Computed values

compound; space group; case; theory; remark; result
Ti5RhSb2; I4/mcm; (101) surface, 9.2 Å film; r2SCAN; -; "mean distance to the nearest neighbour 2.587 Å; distance between the film's outermost nuclei 8.170 Å; shortest distance between two atoms 2.353 Å"
rhombohedral Zn₆CuPtBa₂; R-3m, #166; (10-10)-oriented surface, film 7.6 angstroms in thickness; r2SCAN; -; work function 2.91 eV
Mn2Al; I4/mmm; -; r2SCAN; -; formation energy 0.00 eV per atom
monoclinic HgPb₂O₂Cl₂; C2/m, #12; (110)-oriented surface, film 11.0 angstroms in thickness; r2SCAN; -; ionization energy 6.39 eV
monoclinic H₂FePO₅; C2/c, #15; -; LDA; not the ground state; largest spin moment on one atom 4.168 μB
Cd6HgS5Se2; R3m; neutral S vacancy (site 5 of 5), 42-atom cell, from the pure elements; LDA; doubtful: it includes the strain energy of another functional's geometry; formation energy 3.19 eV
triclinic PdSeI₂; P-1, #2; (010)-oriented surface, film 12.7 angstroms in thickness; r2SCAN; doubtful: it includes the strain energy of another functional's geometry; surface energy 0.40 J/m²
AgSb3; R-3m; (10-10) surface, 12.1 Å film; r2SCAN; -; work function 4.28 eV